| compound | method | heat of reaction, ΔH, at 298 K [kJ/mol] |
|---|---|---|
| gas-phase reaction CH3C(CH3)O → CH3CO + CH3 | RPBE//PBE0-D3(BJ) | 311.6 |